optB88-vdW//rev-vdW-DF2 run on adsorbed layer of P atoms on Ir(111), 1.03 nm² cell (remark: the surface itself rearranges; at best metastable in rev-vdW-DF2) finished: adlayer formation energy per adsorbate at 16.5/nm², with gaseous PH3 and H2 as reference states = -0.81 eV
r2SCAN+rVV10//rev-vdW-DF2 run on an adlayer of Me-amd on Ru(10-15), 1.35 nm² cell, Me-amd: N,N'-dimethylacetamidinate (remark: not checked against measurements) finished: adsorbate formation energy, averaged over all adsorbates at 0.7/nm², with respect to CH4(g), NH3(g) and H2(g) = 2.23 eV, adsorbate formation energy, averaged over all adsorbates at 1.5/nm², with respect to CH4(g), NH3(g) and H2(g) = 2.48 eV, adsorbate formation energy, averaged over all adsorbates at 2.2/nm², with respect to CH4(g), NH3(g) and H2(g) = 2.67 eV, adsorbate formation energy, averaged over all adsorbates at 3.0/nm², with respect to CH4(g), NH3(g) and H2(g) = 2.80 eV, adsorbate formation energy, averaged over all adsorbates at 3.7/nm², with respect to CH4(g), NH3(g) and H2(g) = 3.09 eV
rev-vdW-DF2 run on CHC/MoSi2(110) adlayer (tetragonal, Mo/Si-terminated substrate), 1.25 nm² cell (remark: not checked against measurements; at best metastable in rev-vdW-DF2; lies above a mixture of thinner and denser layers in rev-vdW-DF2) finished: adlayer formation energy per adsorbate at 7.2/nm², with gaseous CH4 and H2 as reference states = 3.63 eV
RPBE//rev-vdW-DF2 run on adsorbed layer of N atoms on Al/Ir-terminated IrAl(110), 1.02 nm² cell (remark: not checked against measurements; the surface itself rearranges; lies above a mixture of thinner and denser layers in rev-vdW-DF2) finished: average formation energy per adsorbate at a coverage of 7.8 nm⁻², relative to gas-phase N2 = 0.77 eV, average formation energy per adsorbate at a coverage of 9.8 nm⁻², relative to gas-phase N2 = 0.81 eV
r2SCAN+rVV10//rev-vdW-DF2 run on adlayer of Cp on Si-terminated IrSi(011) (axes b < a < c), 1.57 nm² cell (remark: not checked against measurements) finished: adlayer formation energy per adsorbate at 0.6/nm², with gaseous CH4 and H2 as reference states = 5.38 eV, adlayer formation energy per adsorbate at 1.3/nm², with gaseous CH4 and H2 as reference states = 5.35 eV, adlayer formation energy per adsorbate at 1.9/nm², with gaseous CH4 and H2 as reference states = 5.35 eV, adlayer formation energy per adsorbate at 2.5/nm², with gaseous CH4 and H2 as reference states = 5.34 eV, adlayer formation energy per adsorbate at 3.2/nm², with gaseous CH4 and H2 as reference states = 5.61 eV, adlayer formation energy per adsorbate at 3.8/nm², with gaseous CH4 and H2 as reference states = 5.81 eV
RPBE//rev-vdW-DF2 run on adlayer of atomic N on Ni-terminated δ-Ni2Si(100) (axes b < a < c), 1.05 nm² cell (remark: not checked against measurements; the surface itself rearranges) finished: average formation energy per adsorbate at a coverage of 5.7 nm⁻², relative to gas-phase N2 = 0.77 eV
rev-vdW-DF2 run on adlayer of atomic P on Ru/Si-terminated CsCl-type RuSi(110), 0.97 nm² cell (remark: not checked against measurements) finished: adlayer formation energy per adsorbate at 16.5/nm², with gaseous PH3 and H2 as reference states = -0.45 eV
optB88-vdW//rev-vdW-DF2 run on adsorbed layer of Al atoms on Mo(321), 1.11 nm² cell (remark: not checked against measurements; lies above a mixture of thinner and denser layers in rev-vdW-DF2) finished: ΔE_f per adsorbate at 3.6 nm^-2 vs. Al(s), mean = -1.38 eV, ΔE_f per adsorbate at 7.2 nm^-2 vs. Al(s), mean = -1.27 eV, ΔE_f per adsorbate at 9.0 nm^-2 vs. Al(s), mean = -1.18 eV, ΔE_f per adsorbate at 11.7 nm^-2 vs. Al(s), mean = -1.04 eV, ΔE_f per adsorbate at 12.6 nm^-2 vs. Al(s), mean = -0.98 eV, ΔE_f per adsorbate at 14.4 nm^-2 vs. Al(s), mean = -0.87 eV
RPBE//rev-vdW-DF2 run on CN adlayer on the Cu(111) surface, 0.9 nm² cell finished: adsorbate formation energy, averaged over all adsorbates at 1.1/nm², with respect to CH4(g), NH3(g) and H2(g) = 3.12 eV, adsorbate formation energy, averaged over all adsorbates at 4.4/nm², with respect to CH4(g), NH3(g) and H2(g) = 3.22 eV, adsorbate formation energy, averaged over all adsorbates at 5.5/nm², with respect to CH4(g), NH3(g) and H2(g) = 3.33 eV, adsorbate formation energy, averaged over all adsorbates at 8.9/nm², with respect to CH4(g), NH3(g) and H2(g) = 3.55 eV, adsorbate formation energy, averaged over all adsorbates at 10.0/nm², with respect to CH4(g), NH3(g) and H2(g) = 3.72 eV
rev-vdW-DF2 run on adsorbed layer of N atoms on Pt(111), 1.29 nm² cell finished: average formation energy per adsorbate at a coverage of 0.8 nm⁻², relative to gas-phase N2 = 0.16 eV, average formation energy per adsorbate at a coverage of 2.3 nm⁻², relative to gas-phase N2 = 0.23 eV, average formation energy per adsorbate at a coverage of 4.7 nm⁻², relative to gas-phase N2 = 0.43 eV, average formation energy per adsorbate at a coverage of 5.4 nm⁻², relative to gas-phase N2 = 0.49 eV, average formation energy per adsorbate at a coverage of 7.0 nm⁻², relative to gas-phase N2 = 0.69 eV, average formation energy per adsorbate at a coverage of 9.3 nm⁻², relative to gas-phase N2 = 0.99 eV
r2SCAN+rVV10//rev-vdW-DF2 run on atomic Ni adlayer on Si-terminated NiSi2(111), 1.15 nm² cell (remark: not checked against measurements; the surface itself rearranges; may include the slab's own magnetism; may be far too high, as forms that rebuild the surface were set aside) finished: ΔE_f per adsorbate at 23.4 nm^-2 vs. Ni(s), mean = 0.07 eV
optB88-vdW//rev-vdW-DF2 run on CH on Si-terminated t-WSi2(112), 1.24 nm² cell (remark: not checked against measurements) finished: adlayer formation energy per adsorbate at 0.8/nm², with gaseous CH4 and H2 as reference states = 0.75 eV, adlayer formation energy per adsorbate at 3.2/nm², with gaseous CH4 and H2 as reference states = 0.83 eV, adlayer formation energy per adsorbate at 9.6/nm², with gaseous CH4 and H2 as reference states = 1.29 eV